Simulation summary

DFT (PBEsol) gives MoReTe₄ (P6̄m2, No. 187) a density of states within about 0.2 eV of the Fermi level of 0.574 states/eV per atom, a spin polarisation near the Fermi level of 25.36 % and a largest spin moment on one atom of 0.521 μB.
WC predicts that CoPdSbAs (Pmm2) has a density of states within about 0.2 eV of the Fermi level of 0.601 states/eV per atom.
DFT (r2SCAN) predicts that NiAl₂ (I4/mmm, No. 139) (-0.5% isotropic strain within the (001) plane) has a density of states within about 0.2 eV of the Fermi level of 0.259 states/eV per atom and a mean Fermi velocity of 7.928 10⁵ m/s.
DFT (r2SCAN) gives PdInSi (I4mm, No. 107) (at the lattice parameters of AuInSi) a density of states within about 0.2 eV of the Fermi level of 0.454 states/eV per atom and a mean Fermi velocity of 8.832 10⁵ m/s.
AM05 gives fcc Ta a density of states within about 0.2 eV of the Fermi level of 1.198 states/eV per atom and a mean Fermi velocity of 5.715 10⁵ m/s.
LDA (VWN) predicts that KCuH₃ (Pm3̄m, No. 221) (remark: doubtful) has a density of states within about 0.2 eV of the Fermi level of 0.140 states/eV per atom.
DFT (PBE) gives ScFeRh (Imma, No. 74) (+3% biaxial strain parallel to (001), zero out-of-plane strain) a density of states within about 0.2 eV of the Fermi level of 0.830 states/eV per atom, a spin polarisation near the Fermi level of -5.77 %, a largest spin moment on one atom of 2.431 μB and a mean in-plane stress, positive in tension of 7.701 GPa.
DFT (PBE) predicts that VCo₃N (Pm3̄m, No. 221) has a density of states within about 0.2 eV of the Fermi level of 1.083 states/eV per atom, a spin polarisation near the Fermi level of 37.81 % and a largest spin moment on one atom of 1.205 μB.